Computed values

r2SCAN+rVV10 gives a neutral Se interstitial in Cr3GaTiSe8 (space group R3m) (26-atom cell) a calculated highest occupied to lowest unoccupied eigenvalue gap of 0.000 eV.